First-principles data

crystal; space group; system; method; remark; result; experiment
Li2HfPt2Au; P4/mmm; (103) face; DFT-r2SCAN; -; work function 3.92 eV; -
Ag2ZnO2; P21/c; -; strained cells' stresses (r²SCAN); -; longitudinal modulus, as AMSET was given it 105 GPa; -
LaMoBO6; P2_1; -; Boltzmann equation in r²SCAN; -; "share of the lattice thermal conductivity that is tunnelling between modes at 300 K by the Boltzmann equation in r2SCAN 30.41 %; mean width of the phonons, as a share of their frequency, at 300 K by the Boltzmann equation in r2SCAN 3.59 %"; -
Os8Al4Ge3Si6; Cc; (101) face; DFT-r2SCAN; may be polar; surface energy 2.27 J/m²; -
CaMgSn2Te4; P4mm; -; r²SCAN+rVV10; -; "shear modulus 28 GPa; Young's modulus 69 GPa"; -
Rb4KTlCd2Ga2Se8; P21; -; DFT-HSE06; -; "calculated least direct gap 3.12 eV; density 4.21 g/cm³; energy above competing phases 11 meV/atom"; -
Ti2MoC2; C2/m; (010) surface; DFT-r2SCAN; -; surface energy 1.93 J/m²; -
CdBr; P6_3/mmc; temperature: 600, bands: hse06, carriers: holes, doping: 19; phonons at Γ and the response to a field (r²SCAN+rVV10); -; "static permittivity, as AMSET was given it 7.8; polar phonon's effective energy 18 meV"; -
SrCo2Ga3Al6; P6/mmm; (20-21) face, spin-restricted; DFT-r2SCAN; -; surface energy 1.24 J/m²; -
YMg2Zr5CN7; I4mm; -; DFT-r2SCAN; -; calculated band gap 0.00 eV; -
YSb2O4Cl; P42_12; gap: HSE06, wavelength: 193, period: 100, width: 30, height: 150; r²SCAN with the gap of HSE06, with independent particles; -; "film's refractive index n at 193 nm 2.60; film's extinction coefficient k at 193 nm 1.44"; -
NH4In4IBr4; P2_1/m; -; DD-RSH-CAM with spin-orbit coupling; -; calculated band gap 1.78 eV; -
Sr3LuBi3; Pnma; -; r²SCAN's bands fitted to HSE06's (with spin-orbit coupling); -; band gap of the bands used, in HSE06 with spin-orbit coupling 1.14 eV; -
Ni2SbAs; P-6m2; -; DFT-r2SCAN; -; "density 8.33 g/cm³; energy above competing phases 36 meV/atom; cohesive energy 3.92 eV/atom; states at Fermi level 0.43 per eV per atom"; -
MnAg2; Immm; -; DFT-r2SCAN; -; "shear modulus 27 GPa; Young's modulus 74 GPa"; -
Dy11Mn12C18; I-43m; -; r²SCAN+DMFT at 600 K with a fixed double counting; -; "resistivity's change with a tenth of the assumed scattering rate 38 %; paramagnet's power factor at 600 K by DMFT 0.0 μW/(cm K²); paramagnet's electronic thermal conductivity at 600 K by DMFT 5.6 W/(m K)"; -
Nb8InSb; R-3m; -; DFT-r2SCAN; -; bulk modulus 164 GPa; -
Cs4Re2O9; P4/n; -; r²SCAN0, of the electrons alone, at long wavelengths; -; "birefringence 0.038; refractive index 1.490"; -
lead magnesium tungstate; Pa-3; (100) face; DFT-r2SCAN; -; ionization potential 6.13 eV; -
ZrNb9; P4/m; -; DFT-r2SCAN; -; bulk modulus 158 GPa; -
Mn2FeO3; P2; -; r²SCAN+U; -; volume 10.7 Å³ per atom; -
PdAu2Be3; Cmcm; -; DFT-r2SCAN; -; "density 11.95 g/cm³; cohesive energy 4.00 eV/atom; states at Fermi level 0.208 per eV per atom"; -
Ti6Si2B; P-62m; spin-orbit: if heavy; r²SCAN with the coupling to phonons; -; Sommerfeld coefficient γ in r2SCAN, with any correction for spin-orbit coupling 12.41 mJ/(mol K²); -
CaMgMn2O4; Pmn2_1; -; r²SCAN, for one domain at 0 K; -; size of the longitudinal piezoelectric coefficient d along c 30.9 pC/N; -
Ru2Ir2BeSi2; Pnma; -; DFT-PBEsol; -; bulk modulus 285 GPa; -
Mg2GeS4; Imma; -; G0W0 with spin-orbit coupling; -; calculated band gap 1.66 eV; -
příbramite (CuSbSe2); Pnma; -; DFT-HSE06; -; "calculated least direct gap 1.08 eV; calculated band gap with spin-orbit coupling 0.82 eV"; optical gap = 1.05 eV (orthorhombic, single crystal, solvothermally grown)
cadmium perrhenate; P-3m1; -; DFT-HSE06; -; "complexity factor of the holes in HSE06 6.9; hole mass in HSE06, in the lightest direction 3.24 mₑ; hole mass in HSE06, in the heaviest direction 5.55 mₑ; least vertical distance from the holes' band to the next, near its edge, in HSE06 0.00 eV; assured complexity factor of the holes in HSE06 3.6; assured density-of-states mass of the holes in HSE06 7.30 mₑ"; -
K3ReN3; P6_3/m; -; DFT-r2SCAN; -; volume 23.4 Å³ per atom; -
La4O4(O2)3; C2/m; spin-restricted; r²SCAN+rVV10; -; volume 14.8 Å³ per atom; -
SbAs9Cl26; P-1; -; DFT-HSE06; -; calculated band gap 2.13 eV; -
BaGa2SiS6; P1; temperature: 300; Boltzmann equation in the hybrid HSE06; -; "mean lattice thermal conductivity in HSE06 at 300 K 0.83 W/(m K); lattice thermal conductivity in its worst direction at 300 K by the Boltzmann equation in HSE06 0.76 W/(m K); ratio of the best direction's lattice thermal conductivity to the worst's at 300 K by the Boltzmann equation in HSE06 1.16; mean width of the phonons, as a share of their frequency, at 300 K by the Boltzmann equation in HSE06 2.83 %; share of the lattice thermal conductivity that is tunnelling between modes at 300 K by the Boltzmann equation in HSE06 14.26 %"; -